Calculated properties

Calculations on orthorhombic LiCuInS3 (Imm2) (6 GPa) with DFT-LDA yield a computed E_gap of 0.00 eV.

When HfTiO4 (orthorhombic, Pbcn) is measured, the optical gap is 3.42 eV (film, annealed, indirect allowed transition, XPS Hf:Ti 0.38:0.62, optical absorption). Calculations on rhombohedral HfTiO4 (R-3m) with DFT (PBEsol) yield a computed E_gap of 1.52 eV.

With PBE0@PBE, we obtain for orthorhombic GaB3N2As2 (Pmm2) (6 GPa) a computed E_gap of 1.59 eV.

Calculations on ScB3N4 (P-6m2) (on the lattice of AlB3N4) with HSE06 hybrid DFT yield a computed E_gap of 0.00 eV.

Calculations on Na2H4NiSe2O10 (P-1) (-2% biaxial strain in the (100) plane) with DFT (PBE) yield a computed E_gap of 1.43 eV.

With LDA+U, we obtain for orthorhombic Sr2ZrTiO6 (Amm2) (2 GPa) a computed E_gap of 2.88 eV.

With PBE+D3(BJ), we obtain for hexagonal SrAu2 (P6/mmm) (ε_biax = -1.5% in the (0001) plane, all other strains zero) a computed E_gap of 0.00 eV.

With DFT-LDA, we obtain for monoclinic Ti2Sn2S5Se3 (Pm) (-2.4% axial strain along [100] at fixed cross-section) a computed E_gap of 0.00 eV.